Simulation summary

(111)-oriented Si slab with one Si-H bond per top atom, to which 0.9 HF per nm² is then added, recoil ejection of SiF from the surface, single trajectory, recoil energy 9.024 eV, whole SiF group kicked along the outward surface normal, 3 Si–Si bonds to the surface, group's Si atom 1.63 Å below the topmost atom, 1.15 nm² cell, 0 K | r2SCAN molecular dynamics | magnetic moment summed over the atomic spheres of the SiF at 121.26 fs: 0.31 μ_B